Simulation summary

At the r²SCAN level, an In atom (bonded to 4 O; to 5 O without the defect; 2.32 Å from the defect) at an O vacancy (charge +2; the missing O was bonded to 2 In and 1 Ga; nearest metals In at 2.1 Å, In at 2.3 Å, Ga at 2.7 Å, Ga at 3.3 Å and Ga at 3.9 Å) in low-density amorphous InGaZnO₄ (4.75 g/cm³) (remark: not checked against measurements; a learned potential made the glass; without the cell's charged background, about 0.2 eV higher per unit of positive charge; with the core hole its sign may differ) shows an In 1s XPS binding energy shift (initial-state approximation) referenced to the mean of all In sites in the defect-free film of -0.05 eV and an In 1s binding energy shift without final-state effects, relative to the same atom in the absence of the defect of 0.08 eV.

According to r²SCAN, an In atom (with a share of the trapped electrons; neighbours O at 2.12, 2.19, 2.21 and 2.30 Å; nearest metal In at 2.99 Å; 3.92 Å from the defect) at interstitial H (charge -1; as a hydroxyl; nearest metals In at 2.6 Å, In at 2.7 Å, In at 2.7 Å, In at 3.2 Å and In at 3.2 Å) in a-In₂O₃ (remark: not checked against measurements; a learned potential made the glass; it may ionize in a larger cell; metals trap two of the electrons, and in HSE06 such forms are almost never as stable as charge +1; includes a lasting rearrangement of the glass; without the cell's charged background, about 0.2 eV higher per unit of positive charge; with the core hole its sign may differ) has an In 1s XPS binding energy shift (initial-state approximation) referenced to the mean of all In sites in the defect-free film of 0.34 eV and an In 1s binding energy shift without final-state effects, relative to the same atom in the absence of the defect of 0.32 eV.